| Compound | Theory | Incompressibility [GPa] |
|---|---|---|
| chalcopyrite CdSiAs2 | r²SCAN | 68 |